Computed values

crystal & symmetry & system & theory & remark & result \\
\hline
PdCuTe2Se2 & P2/m & 1 + 1 superlattice & HSE06 & - & average DOS within approximately ±0.4 eV of the Fermi level 0.372 states/eV per atom \\
VMn2 & I4/mmm & - & PBEsol & - & average DOS within approximately ±0.4 eV of the Fermi level 1.268 states/eV per atom \\
Sc6Ru4FeCo & Pmmm & 1 + 1 superlattice & HISS & - & average DOS within approximately ±0.4 eV of the Fermi level 0.434 states/eV per atom; spin polarisation of the electronic states near the Fermi level -25.12 %; largest atomic spin magnetic moment 3.092 μ_B \\
BaSrMg4Cu2In2 & P4mm & 2 + 2 superlattice & vdW-DF2 & - & average DOS within approximately ±0.4 eV of the Fermi level 0.667 states/eV per atom \\
SiTe2 & Pa-3 & - & LDA & - & average DOS within approximately ±0.4 eV of the Fermi level 0.598 states/eV per atom \\
Mn2FeGe3 & Cmmm & - & HSE06 & - & average DOS within approximately ±0.4 eV of the Fermi level 0.329 states/eV per atom; spin polarisation of the electronic states near the Fermi level 11.47 %; largest atomic spin magnetic moment 3.084 μ_B \\
NiSnN2 & I-42d & - & r2SCAN & doubtful: a missing or small moment may come from starting with too little spin, or none & average DOS within approximately ±0.4 eV of the Fermi level 0.681 states/eV per atom \\
FeCoGaGe & P4/mmm & 2/2 SL & PBEsol & - & average DOS within approximately ±0.4 eV of the Fermi level 0.674 states/eV per atom; spin polarisation of the electronic states near the Fermi level 5.98 %; largest atomic spin magnetic moment 0.397 μ_B \\
IrGe & Pnma & - & r2SCAN & - & average DOS within approximately ±0.4 eV of the Fermi level 0.487 states/eV per atom \\
Ba2CoGe & R3m & - & PBEsol & - & average DOS within approximately ±0.4 eV of the Fermi level 1.120 states/eV per atom \\
Ti2CrWMn2 & P4mm & 1/1 SL & SCAN & - & average DOS within approximately ±0.4 eV of the Fermi level 0.572 states/eV per atom \\
D03 TaW3 & - & - & AM05 & - & average DOS within approximately ±0.4 eV of the Fermi level 0.408 states/eV per atom \\